DFT results

## perovskite CaTiO3 with 4 Ba for Ca and 4 Hf for Ti in 8 formula units, one quasi-random cell, stress-free, space group P1
r2SCAN+rVV10 results
remark: not checked against measurements
mean Hf–X distance (X = bonded atom): 2.069 angstrom
shortest Hf–X bond (X = any bonded atom): 2.003 angstrom
effective number of nearest neighbors around Hf: 5.9
maximum displacement of hafnium atoms from their ideal sites: 0.13 angstrom
maximum displacement of oxygen atoms from their ideal sites: 0.54 angstrom